{"compound": "BiSb2ScSe2Te4", "space_group": "Pm", "method": "rev-vdW-DF2", "calculated smallest direct gap [eV]": 0.738}
{"compound": "tungsten molybdenum nitride WMo3N4", "space_group": "P-3m1", "method": "DFT (PBEsol)", "phonon-limited resistivity at 300 K [μΩ cm]": 15}
{"compound": "magnesium niobium oxide Mg3Nb2O8", "space_group": "C2/m", "method": "MACE-MPA-0 (machine-learned potential)", "shear modulus (Hill average) [GPa]": 52.93, "Young's modulus (Hill average) [GPa]": 135.8, "Poisson's ratio (Hill average)": 0.283, "longitudinal speed of sound in a polycrystal [km/s]": 6.617, "transverse speed of sound in a polycrystal [km/s]": 3.643, "elastic Debye temperature [K]": 522.5}
{"compound": "AsCu2In4SbTe4", "space_group": "C222", "method": "mBEEF", "formation energy [eV/atom]": -0.3}
{"compound": "Zr-Au-Al compound ZrAuAl", "space_group": "F-43m", "method": "DFT (PBEsol)", "remark": "without LO-TO splitting", "highest zone-center phonon frequency [cm-1]": 257}
{"compound": "rhombohedral LN", "space_group": "R3c", "system": "+2% biaxial strain in (0001), no Poisson relaxation", "method": "DFT (r2SCAN)", "mean distance to the nearest neighbour [Å]": 1.931, "shortest distance from Li to its first shell of neighbours [Å]": 2.129, "longest distance from Li to its first shell of neighbours [Å]": 2.257}
{"compound": "RhSn2", "space_group": "Fm-3m", "method": "DFT (PBEsol)", "elastic constant C44 [GPa]": 32.08, "Poisson's ratio (Hill average)": 0.364, "longitudinal speed of sound in a polycrystal [km/s]": 4.230, "transverse speed of sound in a polycrystal [km/s]": 1.954, "elastic Debye temperature [K]": 237.4}
{"compound": "zinc-blende CdS", "space_group": "F-43m", "system": "+3% shear strain between [110] and [001]", "method": "DFT (PBEsol)", "energy relative to the unstrained cell [meV/atom]": 1.820, "shear stress [GPa]": 0.783}